Computed values

* product complex for the gas-phase protonolysis reaction WH(O)2Cl + H2 → WH2(O)2 + HCl, in the singlet electronic state: ωB97X-D3(BJ) W-Cl distance (bond that the reaction breaks) 2.70 Å, W-Cl Mayer bond order (bond that the reaction breaks) 0.35, H-H distance (bond that the reaction breaks) 2.46 Å, H-H Mayer bond order (bond that the reaction breaks) 0.00, W-H distance (bond that the reaction forms) 1.73 Å, W-H Mayer bond order (bond that the reaction forms) 0.95
* the gas-phase ligand exchange W(CH3)3Cl3 + Al(CH3)3 → W(CH3)4Cl2 + Al(CH3)2Cl: ωB97X-D3(BJ) W-Cl distance (reacting bond in the first reactant) 2.32 Å, W-Cl Mayer bond order (reacting bond in the first reactant) 1.08, Hirshfeld charge on the W in the first reactant 0.60 e, Al-C distance (reacting bond in the second reactant) 1.96 Å, Al-C Mayer bond order (reacting bond in the second reactant) 1.05, Hirshfeld charge on the Al in the second reactant 0.59 e